Calculated properties

rev-vdW-DF2 predicts that the reaction SiH4* + Cl* → SiH3* + HCl* on Ni-terminated δ-Ni2Si(100) (axes b < a < c) precovered with 5.7 Cl per nm² (1.05 nm² cell) (remark: not checked against measurements; an adsorbed state may be short-lived) has a Δ$_r$E for separately adsorbed species of 0.32 eV.
RPBE//rev-vdW-DF2 gives the reaction Al(C2H5)(Cp)* → Al(C2H5)* + (Cp)* on Al-terminated D023-ZrAl3(110) (remark: this method puts whole depositions too far uphill) a Δ$_r$E for separately adsorbed species of -0.47 eV.
optB88-vdW//rev-vdW-DF2 gives the surface reaction Ta(CH$_3$O)$_2$(NH$_2$)(a) → Ta(CH$_3$O)$_2$(NH)(a) + H(a) on the N termination of ε-TaN(10$\bar{1}$1) (remark: this method puts whole depositions too far uphill) a Δ$_r$E for separately adsorbed species of -1.58 eV.
RPBE//rev-vdW-DF2 gives CH$_2$CH(a) → CH$_2$C(a) + H(a) on the Rh(100) facet (remark: not checked against measurements) a Δ$_r$E for separately adsorbed species of -0.36 eV.
optB88-vdW//rev-vdW-DF2 gives surface decomposition of Pt(CH$_2$CCH$_2$)* to Pt* + CH$_2$CCH$_2$* over Pt(111) (remark: this method puts whole depositions too far uphill) a Δ$_r$E for separately adsorbed species of 0.30 eV.
RPBE//rev-vdW-DF2 predicts that the reaction Al(N(CH3)2)* + H* → Al* + HN(CH3)2* on Al/Cu-terminated θ-CuAl2(101) (remark: this method puts whole depositions too far uphill) has a Δ$_r$E for separately adsorbed species of 0.06 eV.
optB88-vdW//rev-vdW-DF2 predicts that the reaction Al(dmap)(CH3)* → Al(CH3)* + dmap* on Al/Cu-terminated η2-CuAl(001) (axes b < c < a) (dmap: 1-dimethylamino-2-propoxide) (remark: this method puts whole depositions too far uphill) has a Δ$_r$E for separately adsorbed species of 0.33 eV.
RPBE//r2SCAN+rVV10 gives the reaction Me* + H* → CH4 (ligand's removal by adsorbed hydrogen; following CH4 → Me* + H*) on Cu(111) clean surface (0.88 nm² cell) (remark: not checked against measurements) a reaction energy ΔE$_r$ to the isolated products of -1.28 eV, an energy change of reaction up to the adsorbed products of -1.17 eV and an energy required to desorb the gaseous product of -0.12 eV.
rev-vdW-DF2//r2SCAN+rVV10 predicts that the etch step *Ga + *AsH + HF(g) + NH3(g) → *Ga-F + *AsH-H + NH3(g) (HF splitting its H-F bond over Ga and AsH, with NH3 as the proton's relay) on GaAs(110) with one OH on each top Ga and one H on each top As (1.35 nm² cell) (remark: not checked against measurements; other bonds change too; the surface is metastable, as it has a lower form) has a ΔE$_{rxn}$ (separated reactants → separated products) of 0.66 eV and an energy of the adsorbed products relative to the separated reactants, before desorption of -0.04 eV.
r2SCAN+rVV10//rev-vdW-DF2 predicts that the surface dissociation step SiCl2CH3* + * → SiClCH3* + Cl* on Si/Ti-terminated Ti5Si3(0001) (remark: not checked against measurements; run without spin, with rev-vdW-DF2's change with spin added; the program warned about an electronic state) has a Δ$_r$E for separately adsorbed species of -1.18 eV.
RPBE//rev-vdW-DF2 gives dissociation of adsorbed H$_2$O$_2$ into 2 adsorbed OH on Ir(111) at an O precoverage of 9.7 nm⁻² (1.03 nm² cell) (remark: not checked against measurements; the layer rearranges into a higher form than its reference, and a lower one may exist; the search may have missed a lower arrangement of the layer) a Δ$_r$E for separately adsorbed species of -1.54 eV.
RPBE//r2SCAN+rVV10 gives the reaction O-H* + O-WCl5* → (O)2WCl4* + HCl (later ligand exchange; following O-H* + WCl6 → O-WCl5* + HCl; the grafted W is bonded to one O of the surface) on amorphous SiO$_2$ surface bearing 4.1 OH groups per nm² (1.45 nm² cell) (remark: not checked against measurements; may be largely strain; one patch of a glass that a learned potential made) a reaction energy ΔE$_r$ to the isolated products of 0.46 eV, an energy change of reaction up to the adsorbed products of 0.51 eV and an energy required to desorb the gaseous product of -0.05 eV.